Calculated properties

With LDA, we obtain for tetragonal RbK2H2F (100) [I4/mmm, No. 139] (7.9 Å film) an IP of 3.48 eV.
With r²SCAN, we obtain for monoclinic AuInTe2 (100) [P2_1, No. 4] (6.8 Å film) an IP of 5.55 eV.
Calculations on the (111) surface of antifluorite Mg2Ge [Fm-3m] (7.4 Å film) with r²SCAN yield an IP of 3.43 eV.
Calculations on tetragonal ScGeTaO6 (100) [P4_2nm, No. 102] (4.6 Å film) with HSEsol yield an IP of 9.05 eV.
Calculations on an atomically thin sheet of AlAsSiS with r2SCAN+D3(BJ)-ATM (remark: doubtful) yield an IP of 5.99 eV.
Calculations on trigonal CaCu2S2 (11-20) [P-3m1, No. 164] (15.4 Å film) with LDA yield an IP of 4.30 eV.
With LDA, we obtain for tetragonal BaAl2S4 (100) [P4/nbm, No. 125] (15.3 Å film) an IP of 6.38 eV.
Calculations on the (010) surface of Be2Zn3SSe4 [Cm] (3.8 Å film) with GGA-PBEsol yield an IP of 6.06 eV.